Calculated properties

clean ruthenium (0001) surface, reaction RuO4 → RuO3* + O* at a full inhibitor layer of butyl(dimethylamino)dimethylsilane (bound by SiMe2(nBu)(NMe2) → SiC8H20N* + ½ H2; 1.9 per nm²), less one molecule per cell,, surface cell area 1.57 nm², p = 10 Pa / transition-state theory on r2SCAN+rVV10 (remark: not checked against measurements; an unconfirmed saddle; with estimated vibrations) / log10 of the reverse rate constant in s⁻¹ (250 °C): 10.9 / log10 of the reaction probability per collision (250 °C): 0.0
bare Cu(111), reaction MoCl5 → MoCl4* + Cl* at a full inhibitor layer of acetic acid (bound by AcOH → C2H3O2* + ½ H2; 6.7 per nm²), less one molecule per cell,, 1.48 nm² cell, gas at 10 Pa / transition-state theory on optB88-vdW//r2SCAN+rVV10 (remark: not checked against measurements; from a constrained structure, not a true saddle; the inhibitors move aside, over an unknown barrier; the top may be a constrained point on the way into the layer; with estimated vibrations) / log10 of the reverse rate constant in s⁻¹ (400 °C): 7.1